DFT results

BaAu2O2 (I41/amd) by WC -> effective mass of electrons 0.32 m_0
LaSH (P-6m2) by HSEsol -> effective mass of electrons 0.33 m_0
NiPS3 (C2/m), +3% uniaxial strain along [100], other dimensions held by r2SCAN+rVV10 -> effective mass of electrons 1.83 m_0
Sc2SSeTe (Pm) by HSE06+D3(BJ) -> effective mass of electrons 0.42 m_0